Computed values

initially bare Ge(100), with buckled dimers (p(2×2)), then modified (added O: 3.1 per nm²), recoil ejection of O from the surface, kick along the outward normal to the O atom, which has 2 O-Ge bonds to the surface and lies 0.13 Å below the highest atom, 1.28 nm² cell at 0 K | r2SCAN | mean oxygen-germanium bond length to the surface before the kick 1.81 Å | q_Bader of the kicked O (before the kick) -1.22 e